Relaxed structures from a DFT study of an N vacancy near the interface of Si3N4 on the polar faces of GaN

They can include metastable forms and reference structures, such as a clean host or a free molecule. Learned potentials proposed many of the starting structures, and made any amorphous part.

A periodic cell (Ga75H21N145Si50, charge -3), relaxed in r2SCAN:
291
Lattice="11.4786 0 0 -0.4415 11.4701 0 -0.2932 -0.2245 23.9293" pbc="T T T"
H 7.295 10.204 0.027
N 10.127 1.173 0.479
N 9.133 4.366 0.707
N -0.033 6.571 0.659
N 6.11 4.962 0.757
N 2.134 8.806 0.83
N 10.508 9.581 0.819
N 4.275 11.056 0.762
N 1.656 0.386 0.889
N 6.957 1.945 0.851
N 3.803 2.683 0.857
N 0.706 3.494 0.916
N 3.013 5.729 0.903
N 5.227 8.043 0.886
N 8.266 7.317 0.97
N 7.388 10.363 1.024
Ga 8.718 2.457 1.223
Ga 9.203 10.922 1.319
Ga 6.495 0.231 1.402
Ga 3.358 0.862 1.433
Ga 0.357 1.614 1.389
Ga 5.652 3.156 1.391
Ga 10.896 4.827 1.448
Ga 4.721 6.222 1.391
Ga 1.736 6.985 1.369
Ga 10.098 7.798 1.389
Ga 0.807 10.128 1.372
Ga 2.533 4.031 1.472
Ga 7.812 5.516 1.48
Ga 3.883 9.313 1.463
Ga 6.96 8.581 1.551
N 8.775 2.474 3.282
N 9.195 10.905 3.318
N 6.51 0.163 3.389
N 3.455 0.917 3.405
N 0.33 1.699 3.374
N 5.625 3.24 3.373
N 2.542 3.968 3.426
N 10.935 4.795 3.379
N 7.847 5.517 3.408
N 4.791 6.288 3.381
N 1.668 7.058 3.372
N 10.074 7.817 3.354
N 3.884 9.334 3.4
N 0.792 10.084 3.369
N 6.973 8.58 3.466
Ga 6.987 1.967 3.928
Ga 1.666 0.412 3.977
Ga 10.06 1.205 3.998
Ga 3.879 2.703 4.022
Ga 0.775 3.474 4.005
Ga 9.181 4.23 3.995
Ga 6.073 5.002 4.022
Ga 3.002 5.774 3.972
Ga -0.076 6.568 4.024
Ga 8.32 7.306 4.026
Ga 5.201 8.055 4.046
Ga 2.102 8.83 4.016
Ga 10.507 9.619 3.98
Ga 7.429 10.399 3.995
Ga 4.327 11.128 4.039
N 6.989 1.969 5.923
N 3.011 5.782 5.948
N 10.514 9.628 5.944
N 1.677 0.433 5.962
N 10.074 1.203 5.968
N 3.888 2.722 5.981
N 0.796 3.489 5.965
N 9.197 4.255 5.951
N 6.097 5.014 5.969
N -0.079 6.561 5.975
N 8.324 7.325 5.97
N 5.211 8.074 5.988
N 2.12 8.854 5.97
N 7.437 10.394 5.957
N 4.33 11.139 5.992
Ga 6.546 0.193 6.59
Ga 3.436 0.945 6.616
Ga 0.367 1.709 6.617
Ga 8.742 2.472 6.586
Ga 5.659 3.224 6.59
Ga 2.566 4.003 6.602
Ga 10.967 4.767 6.594
Ga 7.865 5.534 6.569
Ga 4.768 6.28 6.601
Ga 1.704 7.063 6.589
Ga 10.09 7.859 6.599
Ga 6.987 8.608 6.576
Ga 3.884 9.354 6.606
Ga 0.797 10.129 6.616
Ga 9.199 10.89 6.608
N 8.751 2.489 8.538
N 5.661 3.232 8.545
N 10.992 4.779 8.544
N 7.871 5.557 8.506
N 4.785 6.278 8.548
N 1.721 7.074 8.529
N 10.107 7.893 8.545
N 6.993 8.62 8.519
N 3.894 9.349 8.543
N 6.543 0.19 8.555
N 3.445 0.96 8.57
N 0.384 1.719 8.587
N 2.577 4.01 8.563
N 0.813 10.133 8.582
N 9.208 10.896 8.566
Ga 9.203 4.295 9.128
Ga -0.052 6.593 9.134
Ga 8.334 7.347 9.12
Ga 5.232 8.072 9.143
Ga 10.082 1.216 9.187
Ga 6.985 1.976 9.192
Ga 3.895 2.742 9.23
Ga 0.834 3.502 9.245
Ga 6.122 5.01 9.174
Ga 3.014 5.79 9.214
Ga 2.137 8.847 9.214
Ga 7.438 10.393 9.191
Ga 4.316 11.134 9.177
Ga 1.703 0.432 9.268
Ga 10.542 9.67 9.285
N 9.21 4.349 11.044
N -0.042 6.637 11.044
N 8.361 7.379 11.026
N 10.067 1.24 11.116
N 6.146 4.99 11.124
N 5.259 8.043 11.069
N 4.284 11.098 11.107
N 1.714 0.425 11.222
N 6.994 1.976 11.153
N 3.903 2.758 11.18
N 0.841 3.522 11.236
N 3.018 5.802 11.156
N 2.166 8.828 11.153
N 7.43 10.404 11.154
N 10.557 9.741 11.301
Ga 6.476 0.172 11.721
Ga 8.785 2.567 11.682
Ga 10.981 4.872 11.652
Ga 7.883 5.632 11.726
Ga 4.807 6.262 11.744
Ga 10.111 7.893 11.739
Ga 7.013 8.588 11.7
Ga 0.357 1.702 11.841
Ga 5.668 3.225 11.808
Ga 1.686 7.06 11.825
Ga 3.948 9.287 11.753
Ga 3.474 0.957 11.871
Ga 9.134 11.003 11.879
Ga 2.615 4.055 11.955
Ga 0.946 10.103 11.987
H 3.626 1.092 13.43
H 0.223 1.482 13.369
N 9.003 2.955 13.513
N 6.126 0.075 13.55
N 10.844 5.212 13.566
N 8.124 5.783 13.627
N 5.037 6.133 13.637
N 10.037 7.818 13.624
N 7.028 8.287 13.57
N 1.427 7.163 13.733
N 4.109 8.725 13.709
N 2.957 4.314 13.817
N 9.066 0.007 13.9
N 5.585 3.172 13.898
N 1.59 9.859 13.86
H 0.015 4.528 14.005
Si 9.208 4.578 14.046
H 6.554 3.444 14.111
H 4.303 9.657 14.107
Si 8.441 7.437 14.164
Si 5.549 7.647 14.225
Si -0.178 6.843 14.297
Si 4.546 4.694 14.414
H 0.521 2.619 14.484
Si 2.421 8.382 14.463
H 9.354 10.979 14.479
Si 5.67 1.39 14.634
Si 7.001 11.215 14.598
Si 8.896 1.734 14.694
N 0.569 3.416 15.118
Si 0.897 10.643 15.154
N 7.324 1.419 15.27
Si 2.171 3.949 15.298
N 1.525 0.848 15.466
N 9.274 4.304 15.691
N 10.686 10.637 15.654
N 8.524 7.903 15.842
N 4.707 0.54 15.906
N 10.139 1.815 15.892
N 3.33 2.774 15.885
N 5.789 7.699 15.916
N 6.662 10.229 15.897
N -0.379 6.765 16.032
N 4.638 4.864 16.14
N 2.878 8.084 16.096
Si 10.656 3.432 16.162
Si -0.08 0.771 16.305
Si 3.012 1.201 16.297
H 9.14 5.111 16.282
N 1.899 5.278 16.416
Si 7.131 8.665 16.49
N 1.366 10.039 16.689
H 7.296 5.301 16.801
Si 9.831 7.582 16.924
Si 4.419 7.966 16.861
Si 5.366 10.926 16.908
H 6.399 2.218 17.135
Si 4.444 3.386 17.062
Si 0.453 5.721 17.247
Si 3.366 5.462 17.264
Si -0.234 10.15 17.277
N 4.36 9.632 17.405
Si 2.604 9.32 17.545
N 11.027 4.136 17.632
N 5.631 2.427 17.775
N 10.439 8.87 17.947
N -0.066 0.273 17.998
N 2.602 1.376 17.952
N 9.324 6.405 18.048
Si 7.757 5.681 18.142
N 4.025 6.775 18.067
N 6.928 0.215 18.162
N 7.334 8.943 18.153
N 3.372 4.053 18.263
H 2.216 0.57 18.43
H 8.723 1.899 18.622
N 0.56 6.567 18.736
N 6.605 6.604 18.889
Si 7.477 10.462 18.905
Si 2.544 2.757 19.006
Si 9.871 3.783 18.983
N 9.601 2.087 19.104
N 8.157 4.286 19.085
N 2.164 9.248 19.102
Si 5.925 1.281 19.159
Si 10.437 6.415 19.415
Si 10.45 0.638 19.453
Si 4.985 6.48 19.529
N 9.101 10.653 19.519
Si 6.85 8.088 19.748
Si 10.197 9.242 19.655
N 4.98 -0.006 19.921
N 1.085 2.907 19.973
N 10.518 4.834 20.145
N 3.658 2.348 20.226
N 5.415 4.847 20.213
Si 7.038 4.031 20.347
Si 1.809 6.501 20.28
N 9.8 7.73 20.315
N 5.157 8.053 20.27
N 6.731 9.911 20.327
N 6.33 2.446 20.411
Si 1.767 10.03 20.477
N 2.117 0.302 20.559
Si 0.696 4.517 20.649
N 0.037 9.753 20.67
Si 3.745 0.729 20.799
Si 4.824 3.356 20.796
Si 4.892 9.744 20.761
Si 1.098 1.537 21.11
N 10.974 0.886 21.207
H -0.353 10.444 21.312
Si 8.541 7.631 21.509
H 0.38 8.108 21.53
N 3.201 9.882 21.623
N 0.694 7.158 21.732
Si 7.287 10.263 21.92
N 8.293 0.455 22.105
H 7.495 1.092 22.059
N 7.34 4.295 22.121
N 0.517 4.732 22.415
N 8.399 9.074 22.439
N 5.57 10.198 22.415
N 4.061 0.932 22.489
Si 9.763 1.256 22.487
N 4.486 3.63 22.466
N 9.416 6.089 22.492
N 1.628 2.277 22.596
N 10.035 2.98 22.591
H 5.472 6.123 22.579
Si -0.306 6.196 22.743
Si 8.92 4.415 22.828
Si 5.774 4.716 22.91
Si 4.051 10.801 22.906
Si 3.385 2.387 23.048
Si 0.285 3.264 23.12
H 1.881 8.558 23.735
H 10.045 9.336 23.728
H 4.978 7.878 23.794
H 7.982 7.138 23.88

A periodic cell (Ga75H21N145Si50, charge -1), relaxed in r2SCAN:
291
Lattice="11.4786 0 0 -0.4415 11.4701 0 -0.2932 -0.2245 23.9293" pbc="T T T"
H 7.221 10.272 0.019
N 10.138 1.183 0.473
N 0.006 6.585 0.599
N 9.15 4.379 0.69
N 6.975 1.949 0.804
N 3.815 2.699 0.835
N 6.111 4.968 0.764
N 2.147 8.826 0.831
N 10.52 9.599 0.791
N 4.288 11.074 0.763
N 1.665 0.399 0.866
N 0.719 3.498 0.898
N 3.025 5.745 0.871
N 8.281 7.335 0.934
N 5.238 8.057 0.891
N 7.393 10.377 1.01
Ga 8.725 2.469 1.246
Ga 9.209 10.935 1.322
Ga 6.507 0.252 1.433
Ga 3.36 0.882 1.437
Ga 0.371 1.62 1.401
Ga 5.669 3.157 1.394
Ga 10.918 4.836 1.438
Ga 4.725 6.238 1.407
Ga 1.762 7.003 1.377
Ga 10.112 7.808 1.36
Ga 0.823 10.147 1.387
Ga 2.551 4.051 1.466
Ga 7.822 5.539 1.461
Ga 3.897 9.328 1.476
Ga 6.973 8.591 1.555
N 8.782 2.485 3.275
N 10.088 7.827 3.322
N 9.203 10.913 3.304
N 6.519 0.179 3.395
N 3.461 0.931 3.399
N 0.339 1.71 3.369
N 5.638 3.246 3.363
N 2.552 3.982 3.413
N 10.948 4.81 3.358
N 7.858 5.532 3.385
N 4.796 6.3 3.381
N 1.679 7.07 3.362
N 3.894 9.349 3.403
N 0.8 10.098 3.366
N 6.984 8.593 3.462
Ga 6.996 1.981 3.949
Ga 1.674 0.425 3.989
Ga 10.07 1.214 4
Ga 3.888 2.716 4.023
Ga 0.787 3.487 4.003
Ga 9.191 4.247 3.988
Ga 6.085 5.013 4.016
Ga 3.01 5.786 3.983
Ga -0.067 6.582 4.02
Ga 8.334 7.317 4.018
Ga 2.111 8.843 4.021
Ga 10.516 9.627 3.979
Ga 7.438 10.409 4.002
Ga 4.331 11.142 4.047
Ga 5.211 8.067 4.051
N 6.997 1.979 5.926
N 9.205 4.266 5.94
N 3.015 5.793 5.948
N 10.52 9.637 5.938
N 1.682 0.444 5.962
N 10.081 1.212 5.962
N 3.894 2.733 5.976
N 0.801 3.5 5.959
N 6.106 5.024 5.96
N -0.074 6.572 5.966
N 8.334 7.335 5.959
N 5.218 8.085 5.987
N 2.125 8.864 5.969
N 7.444 10.404 5.956
N 4.336 11.15 5.993
Ga 6.552 0.202 6.594
Ga 3.441 0.956 6.618
Ga 0.372 1.721 6.62
Ga 8.752 2.484 6.587
Ga 5.665 3.236 6.59
Ga 2.57 4.013 6.601
Ga 10.972 4.779 6.593
Ga 7.874 5.545 6.565
Ga 4.776 6.29 6.599
Ga 1.707 7.074 6.592
Ga 10.096 7.868 6.6
Ga 6.995 8.616 6.574
Ga 3.89 9.363 6.608
Ga 0.802 10.14 6.619
Ga 9.207 10.9 6.61
N 8.757 2.499 8.538
N 5.666 3.239 8.542
N 10.993 4.79 8.543
N 7.878 5.566 8.502
N 4.788 6.287 8.545
N 1.72 7.084 8.531
N 10.111 7.902 8.547
N 6.998 8.627 8.517
N 3.896 9.356 8.545
N 6.548 0.197 8.556
N 3.447 0.967 8.571
N 0.388 1.728 8.59
N 2.578 4.017 8.559
N 0.816 10.145 8.586
N 9.214 10.907 8.567
Ga 9.206 4.304 9.129
Ga -0.051 6.601 9.138
Ga 8.338 7.355 9.121
Ga 5.237 8.08 9.14
Ga 10.086 1.228 9.189
Ga 6.992 1.982 9.188
Ga 3.898 2.75 9.219
Ga 0.834 3.514 9.243
Ga 6.128 5.018 9.163
Ga 3.015 5.799 9.203
Ga 2.138 8.856 9.215
Ga 7.443 10.399 9.186
Ga 4.319 11.142 9.173
Ga 1.706 0.442 9.274
Ga 10.546 9.678 9.284
N 9.208 4.355 11.049
N 8.361 7.386 11.033
N 10.068 1.253 11.124
N 6.149 4.994 11.113
N 3.015 5.809 11.147
N -0.047 6.643 11.054
N 5.261 8.05 11.072
N 4.284 11.103 11.104
N 1.719 0.436 11.241
N 6.999 1.976 11.153
N 3.903 2.764 11.171
N 0.836 3.535 11.238
N 2.16 8.837 11.161
N 7.436 10.406 11.151
N 10.56 9.749 11.308
Ga 6.481 0.17 11.708
Ga 8.784 2.577 11.691
Ga 10.973 4.879 11.658
Ga 7.88 5.637 11.719
Ga 4.805 6.261 11.718
Ga 10.109 7.904 11.742
Ga 7.015 8.596 11.7
Ga 3.945 9.291 11.742
Ga 0.357 1.716 11.845
Ga 5.671 3.228 11.783
Ga 1.686 7.063 11.819
Ga 3.486 0.967 11.864
Ga 2.613 4.059 11.931
Ga 9.137 11.012 11.866
Ga 0.942 10.112 11.991
H 3.705 1.114 13.431
H 0.211 1.517 13.377
N 6.124 0.038 13.541
N 8.976 2.972 13.536
N 10.817 5.222 13.586
N 8.102 5.798 13.63
N 5.028 6.12 13.615
N 10.031 7.831 13.64
N 7.019 8.299 13.586
N 1.426 7.157 13.735
N 4.091 8.714 13.712
N 2.961 4.292 13.801
N 9.058 0.016 13.906
N 5.586 3.156 13.877
N 1.578 9.854 13.893
H -0.003 4.543 14.009
H 6.557 3.417 14.092
Si 9.173 4.594 14.073
H 4.298 9.648 14.1
Si 8.435 7.439 14.16
Si 5.526 7.634 14.191
Si -0.18 6.849 14.29
Si 4.558 4.67 14.38
H 0.467 2.658 14.463
Si 2.408 8.381 14.464
H 9.349 10.989 14.473
Si 5.644 1.366 14.591
Si 6.996 11.203 14.592
Si 8.869 1.735 14.697
N 0.549 3.426 15.132
Si 0.894 10.645 15.182
N 7.294 1.402 15.267
Si 2.17 3.93 15.268
N 1.515 0.855 15.465
N 9.211 4.338 15.735
N 10.677 10.653 15.67
N 4.692 0.519 15.889
N 10.112 1.841 15.901
N 3.337 2.769 15.876
N 5.743 7.683 15.891
N 8.518 7.877 15.867
N 6.664 10.218 15.91
N -0.348 6.785 16.044
N 4.692 4.846 16.115
N 2.844 8.092 16.122
Si 10.62 3.464 16.162
Si -0.094 0.804 16.29
Si 3.013 1.193 16.275
H 9.061 5.131 16.345
N 1.948 5.275 16.38
Si 7.087 8.626 16.433
N 1.351 10.079 16.758
Si 9.86 7.6 16.92
Si 4.396 7.988 16.851
Si 5.343 10.923 16.891
Si 4.471 3.37 17.034
H 6.388 2.151 17.071
Si 3.432 5.447 17.207
Si 0.516 5.721 17.203
Si -0.268 10.194 17.287
N 4.336 9.639 17.426
N 11.043 4.176 17.622
Si 2.576 9.305 17.576
N 5.652 2.397 17.736
H 6.857 6.201 17.776
N 2.614 1.363 17.934
N -0.105 0.311 18.001
N 10.441 8.891 17.965
N 9.46 6.449 18.11
N 4.097 6.755 18.055
N 7.163 8.831 18.136
N 6.922 0.189 18.168
N 3.393 4.054 18.24
H 2.191 0.573 18.403
H 8.691 1.981 18.612
N 0.739 6.572 18.717
Si 7.945 6.035 18.752
Si 7.451 10.416 18.87
Si 2.551 2.746 18.962
Si 9.893 3.837 18.984
Si 5.939 1.314 19.146
N 9.568 2.141 19.104
N 8.193 4.401 19.19
N 2.21 9.128 19.169
Si 10.396 0.664 19.429
Si 10.625 6.458 19.42
N 9.062 10.634 19.5
Si 6.587 8.209 19.694
Si 10.226 9.256 19.678
Si 4.271 6.531 19.793
N 4.989 0.025 19.935
N 1.086 2.87 19.933
N 10.638 4.87 20.113
N 3.648 2.391 20.211
N 5.344 5.007 20.176
Si 1.817 6.404 20.223
N 7.535 6.896 20.218
N 4.975 8.068 20.209
N 6.692 9.839 20.296
N 6.286 2.554 20.356
Si 7.013 4.112 20.389
N 9.985 7.728 20.369
N 2.144 0.303 20.52
Si 1.782 10.034 20.479
Si 0.756 4.435 20.647
Si 4.785 3.464 20.738
N 0.054 9.791 20.687
Si 3.753 0.789 20.791
Si 4.795 9.809 20.763
Si 1.095 1.509 21.083
N 10.958 0.867 21.174
H -0.313 10.546 21.267
Si 8.723 7.371 21.474
H 0.548 8.058 21.476
N 0.854 7.098 21.649
N 3.179 9.883 21.649
Si 7.264 10.1 21.912
N 7.325 4.332 22.144
N 8.335 0.279 22.158
N 8.206 8.746 22.312
N 4.458 3.683 22.424
N 0.583 4.683 22.388
N 9.508 6.019 22.417
N 5.548 10.171 22.389
H 7.531 0.815 22.503
N 4.082 0.951 22.474
Si 9.77 1.205 22.503
N 1.627 2.243 22.567
N 10.036 2.952 22.561
H 5.473 6.148 22.599
Si -0.202 6.155 22.716
Si 8.926 4.37 22.831
Si 5.755 4.737 22.936
Si 4.048 10.822 22.927
Si 3.395 2.405 23.033
Si 0.296 3.226 23.113
H 1.909 8.595 23.738
H 10.152 9.357 23.698
H 4.988 7.888 23.8
H 7.947 7.251 23.85

A periodic cell (Ga75H21N145Si50, charge -1), relaxed in r2SCAN:
291
Lattice="11.4786 0 0 -0.4415 11.4701 0 -0.2932 -0.2245 23.9293" pbc="T T T"
H 7.282 10.226 0.022
N 10.145 1.162 0.483
N 9.154 4.356 0.708
N 0.017 6.556 0.662
N 6.983 1.928 0.8
N 3.819 2.671 0.848
N 6.127 4.949 0.753
N 2.151 8.8 0.845
N 10.53 9.576 0.815
N 4.293 11.047 0.76
N 1.671 0.373 0.872
N 0.725 3.478 0.912
N 3.031 5.723 0.878
N 5.247 8.036 0.891
N 8.282 7.309 0.982
N 7.404 10.354 1.015
Ga 8.731 2.444 1.26
Ga 9.217 10.919 1.34
Ga 6.512 0.229 1.424
Ga 3.365 0.856 1.446
Ga 0.381 1.6 1.408
Ga 5.674 3.137 1.389
Ga 4.734 6.214 1.403
Ga 1.779 6.982 1.41
Ga 10.12 7.785 1.397
Ga 0.837 10.126 1.412
Ga 2.558 4.029 1.477
Ga 10.924 4.807 1.466
Ga 7.824 5.509 1.487
Ga 3.903 9.304 1.479
Ga 6.971 8.576 1.576
N 8.787 2.468 3.281
N 10.093 7.812 3.345
N 9.209 10.897 3.315
N 6.524 0.163 3.388
N 3.467 0.912 3.404
N 0.345 1.693 3.375
N 5.644 3.23 3.36
N 2.558 3.965 3.421
N 10.951 4.79 3.379
N 7.863 5.512 3.403
N 4.804 6.283 3.379
N 1.688 7.053 3.383
N 3.9 9.332 3.405
N 0.807 10.081 3.382
N 6.987 8.58 3.477
Ga 1.681 0.411 3.999
Ga 10.076 1.199 4.008
Ga 6.999 1.964 3.951
Ga 3.894 2.699 4.025
Ga 0.794 3.469 4.015
Ga 9.195 4.228 4.004
Ga 6.086 4.995 4.024
Ga 3.02 5.767 3.993
Ga -0.06 6.564 4.035
Ga 8.335 7.302 4.032
Ga 2.12 8.828 4.033
Ga 10.522 9.614 3.995
Ga 7.441 10.398 4.01
Ga 4.338 11.125 4.049
Ga 5.213 8.049 4.058
N 7 1.969 5.925
N 9.208 4.254 5.949
N 10.524 9.628 5.946
N 1.686 0.434 5.967
N 10.085 1.202 5.965
N 3.898 2.722 5.975
N 0.807 3.489 5.965
N 6.107 5.013 5.963
N 3.021 5.781 5.953
N -0.069 6.561 5.975
N 8.337 7.325 5.967
N 5.22 8.073 5.99
N 2.129 8.854 5.976
N 7.447 10.396 5.959
N 4.34 11.139 5.993
Ga 6.554 0.194 6.597
Ga 3.445 0.948 6.62
Ga 0.376 1.71 6.626
Ga 8.754 2.473 6.59
Ga 5.667 3.226 6.593
Ga 2.575 4.001 6.607
Ga 10.977 4.767 6.599
Ga 7.875 5.534 6.57
Ga 4.779 6.28 6.606
Ga 1.713 7.063 6.597
Ga 10.1 7.858 6.606
Ga 6.997 8.608 6.578
Ga 3.893 9.354 6.611
Ga 0.807 10.13 6.625
Ga 9.209 10.891 6.614
N 8.758 2.495 8.535
N 5.664 3.237 8.541
N 10.997 4.784 8.544
N 7.877 5.561 8.502
N 4.789 6.282 8.547
N 1.724 7.078 8.531
N 10.114 7.898 8.547
N 6.998 8.624 8.517
N 3.897 9.352 8.543
N 6.547 0.196 8.555
N 3.447 0.965 8.569
N 0.39 1.724 8.589
N 2.58 4.013 8.561
N 0.818 10.139 8.586
N 9.214 10.903 8.566
Ga 9.209 4.301 9.126
Ga -0.047 6.596 9.136
Ga 8.339 7.352 9.117
Ga 5.236 8.077 9.14
Ga 10.088 1.224 9.187
Ga 6.992 1.984 9.184
Ga 3.898 2.747 9.226
Ga 0.837 3.508 9.246
Ga 6.128 5.015 9.165
Ga 3.017 5.793 9.209
Ga 2.14 8.851 9.215
Ga 7.443 10.398 9.184
Ga 4.316 11.139 9.17
Ga 1.707 0.438 9.274
Ga 10.547 9.676 9.283
N 9.211 4.359 11.041
N -0.041 6.642 11.047
N 8.362 7.389 11.024
N 10.07 1.254 11.116
N 6.998 1.99 11.142
N 6.148 4.999 11.113
N 3.016 5.807 11.149
N 5.258 8.053 11.067
N 7.43 10.415 11.146
N 4.276 11.105 11.097
N 1.714 0.435 11.234
N 3.9 2.767 11.175
N 0.837 3.533 11.236
N 2.161 8.834 11.156
N 10.558 9.751 11.3
Ga 6.471 0.186 11.685
Ga 8.786 2.579 11.679
Ga 10.977 4.879 11.651
Ga 7.882 5.639 11.711
Ga 4.804 6.265 11.719
Ga 10.114 7.903 11.726
Ga 7.014 8.601 11.684
Ga 3.943 9.295 11.74
Ga 0.357 1.715 11.844
Ga 5.668 3.236 11.785
Ga 1.687 7.063 11.821
Ga 3.478 0.968 11.866
Ga 2.609 4.061 11.944
Ga 9.135 11.016 11.859
Ga 0.943 10.111 11.984
H 3.656 1.123 13.431
H 0.219 1.518 13.377
N 6.102 0.106 13.511
N 8.999 2.977 13.514
N 10.829 5.223 13.575
N 8.112 5.797 13.618
N 5.024 6.132 13.616
N 10.04 7.828 13.616
N 7.023 8.298 13.561
N 1.428 7.157 13.737
N 4.096 8.726 13.706
N 2.938 4.321 13.814
N 9.051 0.039 13.884
N 5.568 3.187 13.875
N 1.58 9.853 13.875
H 0.004 4.542 14.005
H 6.534 3.457 14.098
Si 9.189 4.595 14.052
Si 8.441 7.443 14.131
H 4.296 9.659 14.099
Si 5.534 7.645 14.181
Si -0.181 6.85 14.285
Si 4.535 4.693 14.388
H 0.489 2.66 14.48
Si 2.414 8.379 14.462
H 9.322 10.996 14.464
Si 6.978 11.267 14.542
Si 5.633 1.413 14.587
Si 8.876 1.759 14.689
N 0.55 3.434 15.144
N 7.292 1.448 15.244
Si 0.878 10.635 15.16
Si 2.16 3.963 15.294
N 1.505 0.842 15.461
N 9.226 4.326 15.709
N 10.662 10.643 15.662
N 8.524 7.922 15.818
N 6.626 10.27 15.828
N 4.682 0.549 15.877
N 10.113 1.835 15.902
N 3.309 2.778 15.877
N 5.774 7.714 15.874
N -0.378 6.779 16.035
N 4.649 4.85 16.118
N 2.865 8.074 16.115
Si 10.624 3.457 16.166
Si -0.097 0.789 16.286
Si 2.994 1.203 16.274
H 9.083 5.133 16.3
Si 7.107 8.71 16.347
N 1.919 5.295 16.431
N 1.337 10.033 16.711
Si 4.42 7.978 16.836
Si 9.823 7.592 16.9
Si 5.337 10.945 16.855
Si 4.436 3.375 17.039
H 7.108 5.583 17.001
H 6.375 2.195 17.115
Si 0.468 5.737 17.233
Si 3.411 5.461 17.254
Si -0.266 10.166 17.275
N 4.348 9.645 17.391
Si 2.588 9.311 17.544
N 11.013 4.167 17.635
N 5.617 2.416 17.762
N 2.596 1.368 17.937
N -0.083 0.292 17.992
N 4.17 6.744 18.048
N 10.405 8.878 17.955
N 7.24 9.012 18.019
N 6.911 0.236 18.14
N 9.333 6.439 18.062
N 3.379 4.05 18.257
Si 7.762 5.797 18.298
H 2.188 0.568 18.405
H 8.713 1.924 18.606
N 0.579 6.583 18.743
Si 7.493 10.518 18.836
Si 2.539 2.75 18.979
Si 9.861 3.802 18.974
Si 5.909 1.288 19.143
N 9.579 2.109 19.11
N 8.151 4.321 19.1
N 2.179 9.211 19.12
N 6.762 6.698 19.337
Si 10.446 0.667 19.432
Si 10.461 6.403 19.402
Si 6.541 8.342 19.448
N 9.09 10.673 19.497
Si 4.935 6.478 19.63
Si 10.147 9.249 19.638
N 4.954 -0.02 19.914
N 1.073 2.882 19.957
N 3.641 2.339 20.215
N 5.402 4.829 20.19
N 10.524 4.84 20.151
Si 1.831 6.45 20.238
N 4.99 8.167 20.159
N 6.779 9.864 20.247
N 9.693 7.707 20.307
N 6.319 2.442 20.399
Si 7.037 4.017 20.354
N 2.091 0.279 20.534
Si 1.725 10.011 20.469
Si 0.704 4.482 20.632
N -0.015 9.71 20.68
Si 4.719 9.785 20.746
Si 3.715 0.729 20.787
Si 4.813 3.342 20.784
Si 1.087 1.517 21.099
N 10.962 0.853 21.197
H -0.378 10.476 21.257
H 0.453 8.088 21.55
N 0.729 7.119 21.703
N 3.129 9.874 21.652
Si 8.933 7.47 21.773
Si 7.206 10.124 21.879
N 7.363 4.314 22.116
N 8.331 0.261 22.185
N 5.518 10.16 22.347
N 0.561 4.674 22.399
N 8.115 8.738 22.395
N 4.059 0.919 22.47
Si 9.774 1.185 22.513
N 4.493 3.62 22.453
N 9.522 6.033 22.528
H 7.538 0.802 22.551
N 1.632 2.235 22.586
N 10.04 2.934 22.581
H 5.484 6.107 22.565
Si -0.163 6.144 22.793
Si 8.934 4.331 22.856
Si 5.777 4.701 22.921
Si 4.02 10.795 22.922
Si 3.393 2.373 23.048
Si 0.303 3.217 23.126
H 10.214 9.363 23.724
H 4.998 7.871 23.8
H 1.901 8.561 23.751
H 7.905 7.198 23.903
